Sr2Hf2Pb2Bi intermetallic (#9), +1.5% shear deformation between [001] and [010]; rev-vdW-DF2; density of states within about 0.4 eV of the Fermi level: 0.722 states/eV per atom